First-principles data

Calculations on the carbon–nitrogen complex (C<sub>Si</sub>–N<sub>O</sub>) in alpha-quartz SiO<sub>2</sub> (P3<sub>2</sub>21) (charge 0, spin 1/2, about C1 symmetry, nucleus: C with 3 O at 1.39 Å and 1 N at 1.43 Å, part of the defect, 1.43 Å from the atom with the most spin) with DD-PBE0 on HSE06 geometries yield an isotropic ¹³C hyperfine coupling constant of -33.1 MHz, a b(¹³C) (where A∥ = a + 2b) of 2.12 MHz and a net unpaired spin inside the atomic Voronoi polyhedron of -0.009 electrons. With optB88-vdW//rev-vdW-DF2, we obtain for adsorbed atomic B on Si-terminated PtSi(011) (cell with b < a < c) (remark: the same calculation in rev-vdW-DF2 missed its lab check) a formation energy relative to BH<sub>3</sub>(g) and H<sub>2</sub>(g) of 0.48 eV. With LDA on r2SCAN+rVV10 geometries, we obtain for the 180° domain wall on (100) in polar orthorhombic (Pca21) HfO2 (with the tetragonal pattern reversed and the polar layers shifted by half a cell) (remark: not checked against measurements) a σ<sub>DW</sub> of 829 mJ/m² and a DW motion barrier for a uniform one-step displacement of the whole wall, O confined to its cation tetrahedron of 287.3 mJ/m². With r²SCAN, we obtain for an added Al atom in a-Al<sub>3</sub>O<sub>3</sub>N (charge +1, mean over cells) (remark: a learned potential made the glass) a Bader charge of Al at the start of migration of 2.07 e, a total spin moment at the initial state (IS) of the hop of 0 μB, a closest-atom distance from Al at the starting site for migration of 1.81 angstrom and a strain energy of the amorphous host at the initial state of the hop of 6.18 eV. Calculations on solid Ru(C5Me5)(C11H11) (C11H11 has SMILES Cc1ccc(C)[c-]2cccc12) (molecular crystal, space group P21/c, 4 formula units per primitive cell) with rev-vdW-DF2 yield a mean bond length ⟨d(Ru–C)⟩ of 2.190 angstrom, a nearest C–H distance between neighboring molecules of 2.63 angstrom, a closest intermolecular H···H contact of 2.22 angstrom and a closest intermolecular C···C contact of 3.42 angstrom. Calculations on the band of the antisymmetric Si-Cl stretch of Cl bonded to Si (one mode per cell) at the reacting site after the step SiH2Cl2(g) → SiHCl2* + H* (at two bonded surface atoms (bare Ge and bare Ge)) on otherwise H-passivated (110) surface of Si (1.3 nm² cell) with r2SCAN+rVV10 (remark: the product may have lower forms) yield a harmonic vibrational wavenumber ν̃ of 557 cm^-1 and an ω<sub>harm</sub> (D in place of H) of 542 cm^-1. With HSE06 on r2SCAN geometries, we obtain for an O atom (bonded to 2 In and 1 Ga; 2.79 Å from the defect) at an O vacancy (charge +2; the missing O was bonded to 1 In and 3 Zn; nearest metals Zn at 1.8 Å, Zn at 2.7 Å, In at 3.1 Å, Zn at 3.5 Å and Ga at 3.6 Å) in amorphous multicomponent oxide with In, Ga and Zn cations in a mole ratio of 2:1:2 (remark: such values missed their lab check; a learned potential made the glass; includes a lasting rearrangement of the glass) a ¹⁷O C_Q of 4.95 MHz. With PBE0-D3(BJ), we obtain for gaseous Zn(acac)2(py) (acac: acetylacetonato, py: pyridine) a smallest Zn-O interatomic distance, central atom to ligand of 1.979 angstrom, a longest Zn–O coordination distance at the Zn center of 2.060 angstrom, an interatomic distance between the central zinc atom and the nitrogen atom of the ligand of 2.110 angstrom, a q(Zn) of the central atom, IAO of 1.52 e and a Bader charge of the central Zn atom of 1.39 e. Calculations on an O atom (neighbours Ga at 1.86 Å (which has 3 O), Ga at 2.01 Å (5 O), In at 2.14 Å (6 O), Zn at 2.21 Å (5 O); 3.04 Å from the defect) at an O vacancy (charge +1; the missing O was bonded to 1 In, 2 Ga and 1 Zn; nearest metals Ga at 1.8 Å, In at 2.4 Å, Ga at 2.4 Å, Zn at 2.4 Å and Ga at 3.5 Å) in amorphous In-Ga-Zn oxide (In:Ga:Zn = 1:2:1) with HSE06 on r2SCAN geometries (remark: a learned potential made the glass; this form is never the stable one in HSE06) yield a s contribution to the local spin moment in the PAW sphere of 0.005 electrons and a spin-up minus spin-down p occupancy of the atom's PAW sphere of 0.054 electrons. Calculations on a Zn atom (bonded to 3 O; to 4 O without the defect; 3.50 Å from the defect) at an O vacancy holding one H (charge -1; as H on metal; the missing O was bonded to 2 In and 1 Ga; nearest metals Ga at 1.5 Å, In at 1.7 Å, In at 2.3 Å, Ga at 3.8 Å and In at 3.9 Å) in amorphous multicomponent oxide with In, Ga and Zn cations in a mole ratio of 2:1:1 with HSE06 on r2SCAN geometries (remark: such values missed their lab check; a learned potential made the glass; metals trap two of the electrons, and in HSE06 such forms are almost never as stable as charge +1) yield a ⁶⁷Zn quadrupole coupling constant (C_Q) of 49.0 MHz. With rev-vdW-DF2, we obtain for TiCl<sub>4</sub> adsorbed on the Si-terminated (111) face of C54-type TiSi<sub>2</sub> after preadsorption of 10.3 Cl atoms per nm² (1.36 nm² cell) (remark: this method missed its lab check on clean surfaces; the surface itself rearranges; the layer rearranges into a lower form than its reference; it may split as it lands; may include a further rebuilding of the surface) an energy of adsorption (negative = exothermic) of -0.44 eV. Calculations on the etch step (*Ge)2(*GeH)GeH + H2O(g) + H2O(g) → (*Ge)2GeH(OH) + *GeH2 + H2O(g) (H2O breaking the Ge-Ge dimer bond, with a second H2O as the proton's relay) on H-Ge(100) surface (2×1, 1 H on each dimer atom) (1.28 nm² cell) with HSE06-D3(BJ)//r2SCAN+rVV10 (remark: its k-points omit Γ, so the gap may be too wide) yield a theoretical E<sub>g</sub> of the thin slab before reaction, surface states included of 1.74 eV, a position of the slab's highest filled level prior to reaction, with the vacuum level set to zero of -5.11 eV, a LUMO level of the slab before the etch step (E<sub>vac</sub> = 0) of -3.37 eV, a theoretical E<sub>LUMO</sub> − E<sub>HOMO</sub> of the reacted thin slab (surface states counted, any gas product removed) of 1.85 eV, a highest occupied orbital energy ε<sub>HOMO</sub> of the slab relative to E<sub>vac</sub> (post-step, any volatile product removed) of -4.99 eV and an E<sub>LUMO</sub> of the reacted slab (E<sub>vac</sub> = 0, any gas product removed) of -3.14 eV. Calculations on the bond-breaking step that turns adsorbed CH<sub>3</sub>NH<sub>2</sub> into adsorbed CH<sub>2</sub>NH<sub>2</sub> plus hydrogen adatom on Al/Rh-terminated RhAl(110) with optB88-vdW//rev-vdW-DF2 (remark: the same calculation in rev-vdW-DF2 missed its lab check) yield a forward activation barrier from the adsorbed reactant of 1.07 eV and a transition-state energy relative to the gas-phase reactant of -0.04 eV. With r2SCAN+rVV10, we obtain for MoF6 adsorbed on bare TiN(100) (1.16 nm² cell) (remark: a structure isn't fully relaxed) a nearest-neighbour distance from the molecule's F to surface Ti of 1.99 angstrom, a nearest-neighbour distance from the molecule's Mo to surface N of 2.11 angstrom, a maximum adsorption-induced Mo–F bond stretching in the molecule of 15 % and a q<sub>Bader</sub> of the adsorbed molecule of -1.69 e. With PBE0-D3(BJ)/SMD//B3LYP-D4, we obtain for the aqueous oxidation of the Ge-Si bond of Ge(SiH3)(OH)2-SiH3 (a cluster model of SiGe) by H2O2 (1 further explicit water, etchant at 1 mol/L, multistep oxidation) (remark: this method missed its lab check) a Gibbs free energy of the product complex relative to the separated reactants at 25 °C of -424.2 kJ mol⁻¹. With r²SCAN, we obtain for H_i defect in amorphous In-Ga-Zn oxide, cation ratio In:Ga:Zn = 5:1:6 (charge +1, as a hydroxyl whose O is bonded to In at 2.18 Å, In at 2.26 Å, In at 2.26 Å, with the next O 1.5 Å from H) (remark: a learned potential made the glass; this method's wavenumbers just missed their lab check) an O-H stretching mode frequency (harmonic) of 2434 cm^-1, a r(O–H) of 1.032 angstrom and a net charge on H by Bader partitioning of 0.62 e. With rev-vdW-DF2, we obtain for TaF<sub>5</sub> on unpassivated NiAl(110) (coverage 1.08 per nm², intact) (remark: the same calculation in r2SCAN+rVV10 missed its lab check; counts from the monomer, though the vapour can be largely dimers) an adsorption energy, defined as E(adsorbate/surface) − E(surface) − E(free adsorbate) of -1.39 eV. Calculations on a top Ga atom (originally bonded to 3 N and 3 F) carrying 3 CH3 (the surface has 3 F fewer) on GaN(0001), with three F for every four top Ga atoms (1.40 nm² cell) with r2SCAN+rVV10 (remark: a state may be metastable; the polar slab has an unscreened field) yield a net Bader charge on the Ga atom of 1.46 e, a total ligand charge from Bader analysis of -0.96 e, a Ga atom outward displacement of 3.03 angstrom, a minimum bond length of the Ga atom to the surface of 1.94 angstrom and a no. of Ga-surface bonds left of 1. With ωB97X-D3(BJ), we obtain for gaseous GeH(CF3)⁻ (doublet, anion of: hydrido(trifluoromethyl)germanium) a Hirshfeld partial charge on germanium of -0.40 e, a Hirshfeld partial charge on hydrogen of -0.16 e, a Hirshfeld partial charge of the trifluoromethyl (CF₃) ligand of -0.44 e, a Ge Hirshfeld spin population of 0.87, a H Hirshfeld spin population of 0.03 and a Hirshfeld spin population on the CF3 ligand of 0.10. With r2SCAN on r2SCAN+rVV10 geometries, we obtain for the reaction Si-CH3 + H2 → Si-H + CH4 of one molecule with one Si-CH3 bond in Si<sub>30</sub>C<sub>10</sub>O<sub>55</sub>H<sub>30</sub> model of organosilicate glass (SiCOH) with a methyl-to-silicon ratio of 1:3 (at one 1.84 Å bond picked as typical, with the attacked Si bonded to 3 O and 1 C, and the leaving C to 3 H and 1 Si at angles of 111°, 111° and 111° to the bond) (remark: the same calculation in r2SCAN+rVV10 missed its lab check on reaction energies; the glass is a bond-switching model) a reaction energy (relative to the gas-phase molecule and pristine glass, by-product in the gas phase, negative if exothermic) of -0.12 eV. Calculations on an In atom (neighbours O at 2.17, 2.21, 2.24, 2.25 and 2.26 Å; H at 1.85 Å; nearest metal Ga at 3.20 Å; 1.85 Å from the defect) at an O vacancy holding one H (charge -1; as H on metal; the missing O was bonded to 4 In; nearest metals Ga at 1.7 Å, In at 1.7 Å, In at 1.8 Å, In at 3.2 Å and Zn at 3.6 Å) in amorphous multicomponent oxide with In, Ga and Zn cations in a mole ratio of 4:1:1 with HSE06 on r2SCAN geometries (remark: such values missed their lab check, which had only other elements; a learned potential made the glass; it may ionize in a larger cell; metals trap two of the electrons, and in HSE06 such forms are almost never as stable as charge +1) yield a ¹¹⁵In NQCC (C_Q) of 176 MHz and an EFG tensor asymmetry of 0.69. Calculations on the mean spectrum of 8 random O atoms in amorphous multicomponent oxide with In, Ga and Zn cations in a mole ratio of 10:1:1 (defect-free, quenched sample 3, 1 eV broadening, energy scale calibrated to ZnO's measured peak) with r2SCAN with a full core hole (remark: not checked against measurements; a learned potential made the glass) yield a peak absorption cross section at the oxygen K edge (1st peak out of 3) of 0.80 Mb, an O K-edge absorption cross section at the 2nd of 3 peaks of 0.83 Mb and a photoabsorption cross-section σ at the 3rd of 3 O K-edge peaks of 0.69 Mb. With ωB97M-V//ωB97X-D3(BJ), we obtain for the gas-phase reaction HCl + Si(OCH3)(OSiH3)3 → CH3OH + SiCl(OSiH3)3 (second reactant: a molecular model of a methoxy group; surface modeled: silica) (remark: not checked against measurements) a Δ‡H at 298 K (singlet PES, referenced to separated reactants) of 64.7 kJ mol⁻¹. With r²SCAN, we obtain for an O atom (neighbours Zn at 1.91 Å (which has 4 O), Zn at 1.97 Å (3 O), In at 2.18 Å (5 O), In at 2.48 Å (6 O); 3.02 Å from the defect) at interstitial H (charge -1; as H on metal; nearest metals Zn at 1.6 Å, Zn at 1.8 Å, In at 2.6 Å, In at 2.8 Å and Zn at 3.2 Å) in a-InZnO (In:Zn = 1:1) (remark: not checked against measurements; a learned potential made the glass; usually not the lowest form at this charge; includes a lasting rearrangement of the glass; without the cell's charged background, about 0.2 eV higher per unit of positive charge; with the core hole its sign may differ) an O 1s binding energy shift without final-state effects, relative to the O average in the defect-free film of 0.18 eV and a defect-induced initial-state shift in the O 1s binding energy of the same atom of 0.32 eV.